Task: estimate the r2SCAN meta-GGA result for amorphous SiO2/largely crystalline HfO2 with an oxide layer of 50% Ba and 50% Dy (remark: a learned potential made the glass).
Answer: Vth change -0.980 V, increase in stack thickness 2.804 Å and formation energy per cation from the crystalline oxide -0.882 eV

Q: What does r2SCAN meta-GGA give for amorphous SiO2/largely crystalline HfO2 with an oxide layer of 75% Dy and 25% Lu (remark: a learned potential made the glass)?
A: The Vth change is -0.380 V, the increase in stack thickness is 2.487 Å and the formation energy per cation from the crystalline oxide is -0.058 eV.